Formula; Theory; Remark; Energy difference ΔE with respect to the I4mm phase [meV atom⁻¹]
cubic tin monophosphide; LDA; doubtful: it includes the strain energy of another functional's geometry; -2.79